Calculated properties

Si, Fe interstitial paired with a substitutional Al atom (Fe(i)–Al(Si)), charge 0, spin 3/2, about Cs symmetry, nucleus: Si with 3 Si at 2.34 to 2.35 Å, 1 Al at 2.47 Å and 1 Fe at 2.76 Å, 2.76 Å from the atom with the most spin, mean of 2 alike
functional: PBEsol on HSE06 geometries
net unpaired spin inside the atomic Voronoi polyhedron: 0.018 electrons

GaN (space group #186), ordered alloy formed by replacing 1 out of every 6 Ga atoms with Al, WZ structure, P31m Ga5AlN6 cell, charge state q = 0, tension ∥ [0001], other σij = 0
functional: DFT-r2SCAN
deformation energy ΔE at 13.6% strain in tension: 200.2 meV atom⁻¹
deformation energy ΔE at 15% strain in tension: 235.4 meV atom⁻¹
deformation energy ΔE at 17.5% strain in tension: 289.7 meV atom⁻¹

polar orthorhombic (Pca21) HfO2 with Al on 6.25% of the cation sites and compensating vacancies on 1.56% of the O sites, (001) film at 0% biaxial strain, one quasi-random Hf30Al2O63 cell, uniform polarization reversal with oxygen crossing the cation planes, through Pbcm
functional: DFT-r2SCAN
remark: not checked against measurements
energy barrier for polarization reversal: 174.5 meV per formula unit
energy of the switched state relative to the initial state, with the dopant sites unchanged: 13.8 meV per formula unit
spontaneous polarization Ps (half the switched charge along c): 74.0 μC/cm²

free-standing (101) slab of tetragonal (P42/nmc) ZrO2 with 8 cation layers, Miller indices refer to a 3.6 × 3.6 × 5.2 Å cell, 4 O per 45 Å² cell on each surface replaced by 2 F each
functional: r²SCAN+rVV10
remark: not checked against measurements; it may have no barrier to the lower form; only metastable; the k-mesh can miss a band edge
electron affinity from the bulk band edge for the surface with the higher vacuum level: 4.67 eV
bulk-based EA of the surface with the lower E_vac: 4.64 eV

low-density a-InGaZnO4 model with ρ = 5.24 g·cm⁻³, O atom (bonded to 1 In and 2 Ga; 3.47 Å from the defect) at an O vacancy holding one H (charge -1; as H on metal; the missing O was bonded to 2 In and 1 Zn; nearest metals In at 1.6 Å, In at 1.8 Å, Zn at 2.2 Å, Zn at 2.6 Å and In at 3.4 Å)
functional: DFT-r2SCAN
remark: such values missed their lab check; a learned potential made the glass; metals trap two of the electrons, and in HSE06 such forms are almost never as stable as charge +1
electric quadrupole coupling constant C_Q of the O-17 nucleus: 4.53 MHz
quadrupolar asymmetry: 0.58

bare 4H-SiC(11-20), etch step CH3F(g) → CH3 (on 1 Si) + F (on 1 Si) (CH3F breaking its C-F bond), 1.07 nm² slab cell
functional: rev-vdW-DF2//r²SCAN+rVV10
remark: not checked against measurements; a lower path may exist; a spin crossing wasn't calculated
Ea from the adsorbed state: 0.56 eV
transition-state energy relative to the separated reactants: -0.10 eV

a free-standing (001) film of 6 cation layers cut from polar orthorhombic (Pca21) Hf0.5Zr0.5O2, polar axis c, Hf and Zr in alternate planes, 1×2 cell, with 2 × (OH⁻ added on the positive face and H⁺ added on the negative face), doped with 1 Sr for Hf and 1 O vacancy per 53 Å² cell, dopants in the outermost cation layer at the polarization's negative face
functional: PBEsol on r²SCAN+rVV10 geometries
remark: not checked against measurements; sensitive to the arrangement of H
Δ[E_vac(+P face) − E_vac(−P face)] on doping: -0.72 eV

clean ruthenium (0001) surface, 2,2,6,6-tetramethyl-3,5-heptanedione (enol) adsorbed, in-plane cell area 1.57 nm²
functional: transition-state theory on optB88-vdW//r²SCAN+rVV10
remark: not checked against measurements
Arrhenius parameter Ea of molecular desorption at 250 °C: 1.93 eV
lg(k_des/s⁻¹), molecular desorption, T = 150 °C: -2.8
lg(k_des/s⁻¹), molecular desorption, T = 250 °C: 1.7
lg(k_des/s⁻¹), molecular desorption, T = 350 °C: 4.7
lg(k_des/s⁻¹), molecular desorption, T = 450 °C: 6.8